Simulation summary

non-crystalline Ga-Zn oxide of metal composition Ga:Zn = 5:1, Ga atom (with a share of the trapped electrons; neighbours O at 1.86, 1.90 and 1.97 Å; nearest metal Zn at 2.46 Å; 3.35 Å from the defect) at interstitial H (charge -1; as a hydroxyl; nearest metals Ga at 2.3 Å, Zn at 2.8 Å, Ga at 3.0 Å, Ga at 3.1 Å and Ga at 3.1 Å) | r2SCAN ΔSCF (remark: not checked against measurements; a learned potential made the glass; metals trap two of the electrons, and in HSE06 such forms are almost never as stable as charge +1; without the cell's charged background, about 0.2 eV higher per unit of positive charge) | core-level Ga 2p binding-energy shift (relative to its element's mean in the defect-free film): -0.85 eV
Cu$_{2}$Al$_{3}$ (#164) | TASK (remark: not checked against measurements) | product ρλ of resistivity and mean free path (constant mean free path, along a): 13.7 ×10⁻¹⁶ Ω m² | product ρλ of resistivity and mean free path (constant mean free path, along c): 15.9 ×10⁻¹⁶ Ω m² | product ρλ of resistivity and mean free path (constant mean free path, averaged over directions): 14.4 ×10⁻¹⁶ Ω m²
polar orthorhombic (Pca21) Hf0.5Zr0.5O2 with Y on 6.25% of the cation sites and compensating vacancies on 1.56% of the O sites, clamped to the polar phase's (111) plane at +1% biaxial strain, in its own lowest orientation, one quasi-random Hf15Zr15Y2O63 cell | DFT (r2SCAN) (remark: not checked against measurements) | energy relative to the polar Pca21 film: 0.0 meV per formula unit
ZnInGaO4 (R3m), vacancy on O's site, ordered model, (1 Ga + 3 In)-coordinated O site, neutral, 1e20 defects/cm³, averaged over directions | PBEsol (partly with r2SCAN force constants) + T-matrix and Boltzmann transport (remark: the same calculation in r2SCAN missed its lab check; the real, disordered material conducts heat much less well; a lower structure may have been missed; this charge state may not be the stable one) | lattice thermal conductivity at 300 K (free paths limited by boundaries to 20 nm): 4.52 W/(m K) | lattice thermal conductivity at 300 K (free paths limited by boundaries to 100 nm): 6.97 W/(m K) | lattice thermal conductivity at 300 K (free paths limited by boundaries to 1000 nm): 10.9 W/(m K)
ScF3(100) at its fivefold site, reaction Sc* + 3 F* + SiCl4(g) → Sc vacancy + ScF2Cl(g) + SiFCl3(g) at a top Sc atom (originally bonded to 5 F), 1.62 nm² cell | r2SCAN+rVV10 (remark: this method missed its lab check on which materials etch; the vacancy's form may be peculiar to r2SCAN+rVV10) | overall reaction energy per atom removed: 4.97 eV
corundum (aluminium oxide), pair made of H at an interstitial site and Zr substituting for Al, charge 0, C3 symmetry, local vibrational mode: the 2nd highest of 2, 2-fold degenerate | DFT (r2SCAN) | harmonic wavenumber: 1209 cm-1 | harmonic wavenumber (D in place of the defect's H): 892 cm-1
gaseous TaF(NH2)⁺, triplet, cation of: amidofluorotantalum | ωB97X-D3(BJ) (remark: a ground state's spin is unsure) | Hirshfeld charge on the Ta atom: 1.06 e | Hirshfeld charge on the F atom: -0.14 e | Hirshfeld charge on the amido ligand: 0.09 e | Hirshfeld spin population on the Ta atom: 1.95 | Hirshfeld spin population on the F atom: 0.03 | Hirshfeld spin population on the amido ligand: 0.03
rock-salt MgO with 2 Be for Mg in 16 formula units, one quasi-random cell, (111) film at -2% biaxial strain, space group P1, pseudocubic axes a ≤ b ≤ c | PBEsol on r2SCAN+rVV10 geometries (remark: not checked against measurements) | mean Born effective charge of Be along a: 1.98 e | mean Born effective charge of Be along b: 1.98 e | mean Born effective charge of Be along c: 2.04 e | mean Born effective charge of Mg along a: 1.95 e | mean Born effective charge of Mg along b: 1.95 e | mean Born effective charge of Mg along c: 1.95 e